Simulation summary

With r2SCAN meta-GGA, we obtain for tetragonal MgNiPd$_{2}$ (space group P4/mmm) an Im ε$_{inter}$ at ħω = 0.5 eV of 73, an Im ε$_{inter}$ at ħω = 0.75 eV of 89, an Im ε$_{inter}$ at ħω = 1 eV of 56, an Im ε$_{inter}$ at ħω = 1.25 eV of 41, an Im ε$_{inter}$ at ħω = 1.5 eV of 34 and an Im ε$_{inter}$ at ħω = 2 eV of 16.
Calculations on monoclinic MnO$_{5}$S (space group C2/c) with r2SCAN+U yield a formation energy from the elements of -1.51 eV atom⁻¹.
Calculations on triclinic C$_{15}$H$_{10}$BF$_{2}$NO (space group P-1) with r2SCAN+rVV10 yield a m*$_{DOS}$ (electrons) of 7.7 mₑ, a N$_{c}$ at 300 K of 5.4e+20 cm⁻³, an energy separation to the next conduction band of 0.21 eV, an effective mass of a hole (m*$_{h}$) of 7.0 mₑ, a density of states effective mass of holes of 8.2 mₑ and an effective density of states in the valence band at 300 K of 5.9e+20 cm⁻³.
Calculations on C8H6N2O (space group P21/c) with HSE06 hybrid DFT yield a calculated direct band gap of 4.24 eV and a calculated band-gap energy (incl. SOC) of 3.98 eV.
With r2SCAN meta-GGA, we obtain for pyrochlore Sc2Si2O7 (space group Fd-3m) a principal component of the electric field gradient at the scandium site of -6.27 ×10²¹ V/m², a η of the EFG at Sc of 0.00, a magnitude of the Sc quadrupole coupling constant of 33.3 MHz, a position of the highest-frequency peak in the scandium NQR spectrum of 7.14 MHz, a principal component of the electric field gradient at the silicon site of 0.29 ×10²¹ V/m² and a η of the EFG at Si of 0.00.
Calculations on monoclinic GaIr$_{2}$Zn$_{3}$ (space group C2/c) with r2SCAN meta-GGA yield a reflectance (λ = 450 nm) of 40 %, a reflectance (λ = 550 nm) of 43 %, a reflectance (λ = 633 nm) of 50 % and a reflectance (λ = 650 nm) of 52 %.
Calculations on Mo3Ni2N (space group P4132) with r2SCAN meta-GGA yield a first-neighbor distance r(Mo–N) of 2.08 Å and a d$_{NN}$(Ni–Ni) of 2.46 Å.
With r2SCAN+U, we obtain for monoclinic Co$_{3}$NbO$_{8}$ (space group Cc) a ⟨V$_{Bader}$⟩(Co) of 6.9 Å3, a ⟨V$_{Bader}$⟩(Nb) of 9.2 Å3 and a ⟨V$_{Bader}$⟩(O) of 11.9 Å3.
Calculations on orthorhombic Ba$_{2}$CuNi$_{2}$ (space group Immm) with r2SCAN meta-GGA yield a magnetization M of 0.00 μ_B/atom.
With r2SCAN meta-GGA, we obtain for orthorhombic ordered Ta$_{1.5}$Nb$_{1.5}$Ru (space group Immm) a ⟨V$_{Bader}$⟩(Ta) of 16.6 Å3, a ⟨V$_{Bader}$⟩(Nb) of 15.4 Å3 and a ⟨V$_{Bader}$⟩(Ru) of 19.3 Å3.
Calculations on Ba8PN3Br4 (space group R-3m) with r2SCAN+rVV10 yield an average Ba Bader charge of 1.34 e, an average P Bader charge of -1.80 e, an average N Bader charge of -1.88 e and an average Br Bader charge of -0.83 e.
Calculations on rhombohedral AlBaGa$_{4}$Mg$_{2}$ (space group R-3m) with r2SCAN meta-GGA yield an orbital-resolved DOS at E$_{F}$ for Ba 5d (eV⁻¹ per Ba atom) of 0.58, an orbital-resolved DOS at E$_{F}$ for Ga 4s (eV⁻¹ per Ga atom) of 0.11, an orbital-resolved DOS at E$_{F}$ for Ga 4p (eV⁻¹ per Ga atom) of 0.33 and an orbital-resolved DOS at E$_{F}$ for Al 3p (eV⁻¹ per Al atom) of 0.25.